DFT results

Task: estimate the r2SCAN+rVV10 result for Ru (0001) [P6_3/mmc] deposited on PdHg (101) [P4/mmm], lattice match 4.
Answer: work of separation 3.02 J/m², shortest distance across 2.61 Å and contact potential 0.516 eV

Q: What does r2SCAN+rVV10 give for BaAg5 (11-21) [P6/mmm] deposited on TiAl3 (112) [I4/mmm]?
A: The work of separation is 1.86 J/m², the shortest distance across is 2.62 Å and the contact potential is -0.940 eV.

Q: What does r2SCAN+rVV10 give for Fm-3m VN(100) on Fm-3m CaSe(100) (remark: this method failed a lab check: work of separation)?
A: The work of separation is 0.609 J/m².

Q: What does r2SCAN+rVV10 give for P-3m1 Ti2O(0001) on Fm-3m MgS(100) (remark: this method failed a lab check: work of separation)?
A: The work of separation is 1.76 J/m².

Q: What does r2SCAN+rVV10 give for F-43m CuCl(110) on I-42d CuAlS2(101), fit 2?
A: The work of separation is 0.978 J/m², the shortest distance across is 2.15 Å and the interface dipole is -0.324 eV.

Q: What does r2SCAN+rVV10 give for RbCl (100) [Fm-3m] deposited on AcOBr (001) [P4/nmm]?
A: The work of separation is 0.149 J/m², the shortest distance across is 3.52 Å and the interface dipole is -0.0987 eV.

Q: What does r2SCAN+rVV10 give for SiC (110) [F-43m] deposited on BN (110) [F-43m]?
A: The work of separation is 1.83 J/m², the shortest distance across is 1.62 Å and the interface dipole is -0.0892 eV.

Q: What does r2SCAN+rVV10 give for BiOI (001) [P4/nmm] deposited on SrTiO3 (100) [Pm-3m]?
A: The work of separation is 0.396 J/m², the shortest distance across is 3.18 Å and the interface dipole is -0.795 eV.

Task: estimate the r2SCAN+rVV10 result for Rh (100) [Fm-3m] deposited on TmTl (100) [Pm-3m], lattice match 3.
Answer: work of separation 5.04 J/m², shortest distance across 2.76 Å and contact potential 1.68 eV

Task: estimate the r2SCAN+rVV10 result for InSb (110) [F-43m] deposited on BaSrTi2O6 (100) [I4mm] [perovskite (110)].
Answer: work of separation 0.623 J/m², shortest distance across 2.17 Å and interface dipole 0.765 eV

Task: estimate the r2SCAN+rVV10 result for NaI (100) [Fm-3m] deposited on CaCd2Sb2 (10-11) [P-3m1].
Answer: work of separation 0.331 J/m², shortest distance across 3.15 Å and interface dipole -0.563 eV

Q: What does r2SCAN+rVV10 give for Bi2Te2S (0001) [R-3m] deposited on Li2O (111) [Fm-3m]?
A: The work of separation is 0.284 J/m², the shortest distance across is 2.87 Å and the interface dipole is 0.533 eV.